Simulation summary

MoAl₃₁Sb₈As₂₄ (Cm, monoclinic); r2SCAN+rVV10; heat of formation: -0.4 eV atom⁻¹
Sr₃TeO₄I₂ (Amm2, orthorhombic); DFT-r2SCAN; heat of formation: -2.3 eV atom⁻¹
ordered Ba₀.₀₆₂₅Sr₀.₉₃₇₅Sc₂O₄ (Fmm2, orthorhombic); DFT-r2SCAN; heat of formation: -3.6 eV atom⁻¹
Ca₇Sn₃O₂ (Cmmm, orthorhombic); DFT-r2SCAN; heat of formation: -1.5 eV atom⁻¹
Sc4Nb3Sb(PO4)8(SO4)4 (P1); r2SCANh; heat of formation: -2.5 eV atom⁻¹
Ba₅Nb₂O₁₀ (Cmc2₁, orthorhombic); DFT-r2SCAN; heat of formation: -3.1 eV atom⁻¹
Zr₄NiN₂ (Cmcm, orthorhombic); DFT-r2SCAN; heat of formation: -1.3 eV atom⁻¹
CeThSi₄ (I-4m2, tetragonal); DFT-r2SCAN; heat of formation: -0.6 eV atom⁻¹
Ag8In2Sn (C2/m); DFT-r2SCAN; heat of formation: 0.0 eV atom⁻¹
Ag₂MgSiS₄ (I-42m, tetragonal); DFT-r2SCAN; heat of formation: -0.8 eV atom⁻¹
ReMnIr6 (P4/mmm); DFT-r2SCAN; heat of formation: -0.2 eV atom⁻¹
V₈C₆Br (Immm, orthorhombic), no spin; DFT-r2SCAN; heat of formation: -0.3 eV atom⁻¹
LiIn2S3Br (R-3m); r2SCAN+rVV10; heat of formation: -1.0 eV atom⁻¹
Sc₂Hf₃N₄ (P-3m1, trigonal); DFT-PBEsol; heat of formation: -1.8 eV atom⁻¹
Co₂AlSn (Fm-3m, cubic); DFT-r2SCAN; heat of formation: -0.1 eV atom⁻¹
C49 hafnium disilicide (Cmcm, orthorhombic); DFT-r2SCAN; heat of formation: -0.6 eV atom⁻¹